Simulation summary

HSE gives an O vacancy with added Cl near the interface of orthorhombic Hf0.5Zr0.5O2(100) on amorphous SiO2 (0.3 Å into the orthorhombic Hf0.5Zr0.5O2 from interface 1) (remark: one site in one model; a metastable level; includes a wider rearrangement of the stack; this method missed its lab check) a thermodynamic transition level (+3/+2) with respect to the valence band maximum of orthorhombic Hf0.5Zr0.5O2 of 1.03 eV, a thermodynamic transition level (+2/+1) with respect to the valence band maximum of orthorhombic Hf0.5Zr0.5O2 of 0.73 eV, a thermodynamic transition level (+1/0) with respect to the valence band maximum of orthorhombic Hf0.5Zr0.5O2 of 5.22 eV and a thermodynamic transition level (0/-1) with respect to the valence band maximum of orthorhombic Hf0.5Zr0.5O2 of 3.87 eV.